formula & space group & case & method & remark & result \\
\hline
ScAl3C3 & P6_3/mmc, no. 194 & n-type conduction & HSE06+SOC & - & Seebeck coefficient at 600 K (doping 1e+18 per cm³) -588 μV/K; Seebeck coefficient at 600 K (doping 1e+19 per cm³) -392 μV/K; Seebeck coefficient at 600 K (doping 1e+20 per cm³) -204 μV/K; Seebeck coefficient at 600 K (doping 1e+21 per cm³) -69 μV/K \\
Ag2GaBSe4 & I-4, no. 82 & n-type conduction & HSE06+SOC & - & Seebeck coefficient at 600 K (doping 1e+18 per cm³) -336 μV/K; Seebeck coefficient at 600 K (doping 1e+19 per cm³) -155 μV/K; Seebeck coefficient at 600 K (doping 1e+20 per cm³) -48 μV/K \\
K2Sn(NH2)6 & R-3, no. 148 & holes in the valence band & r2SCAN+SOC & The holes are so heavy that they may hop rather than move in bands, which the calculation assumes & Seebeck coefficient at 600 K (doping 1e+18 per cm³) 816 μV/K; Seebeck coefficient at 600 K (doping 1e+19 per cm³) 617 μV/K; Seebeck coefficient at 600 K (doping 1e+20 per cm³) 419 μV/K; Seebeck coefficient at 600 K (doping 1e+21 per cm³) 217 μV/K \\
AlPSe2S2 & P222, no. 16 & n-type conduction & HSE06+SOC & - & Seebeck coefficient at 600 K (doping 1e+18 per cm³) -650 μV/K; Seebeck coefficient at 600 K (doping 1e+19 per cm³) -453 μV/K; Seebeck coefficient at 600 K (doping 1e+20 per cm³) -262 μV/K; Seebeck coefficient at 600 K (doping 1e+21 per cm³) -96 μV/K \\
HgZn2Te3 & Cc, no. 9 & n-type conduction & r2SCAN+SOC & - & Seebeck coefficient at 600 K (doping 1e+18 per cm³) -258 μV/K; Seebeck coefficient at 600 K (doping 1e+19 per cm³) -105 μV/K \\
antifluorite magnesium germanide & - & holes in the valence band & HSE06+SOC & - & Seebeck coefficient at 600 K (doping 1e+18 per cm³) 270 μV/K; Seebeck coefficient at 600 K (doping 1e+19 per cm³) 407 μV/K; Seebeck coefficient at 600 K (doping 1e+20 per cm³) 228 μV/K; Seebeck coefficient at 600 K (doping 1e+21 per cm³) 84 μV/K \\
Ag4HfTe4 & I-42m, no. 121 & holes in the valence band & HSE06+SOC & - & Seebeck coefficient at 600 K (doping 1e+18 per cm³) 622 μV/K; Seebeck coefficient at 600 K (doping 1e+19 per cm³) 425 μV/K; Seebeck coefficient at 600 K (doping 1e+20 per cm³) 238 μV/K; Seebeck coefficient at 600 K (doping 1e+21 per cm³) 100 μV/K \\
lanthanum borate & Pnma, no. 62 & holes in the valence band & r2SCAN+SOC & - & Seebeck coefficient at 600 K (doping 1e+18 per cm³) 771 μV/K; Seebeck coefficient at 600 K (doping 1e+19 per cm³) 573 μV/K; Seebeck coefficient at 600 K (doping 1e+20 per cm³) 374 μV/K; Seebeck coefficient at 600 K (doping 1e+21 per cm³) 175 μV/K \\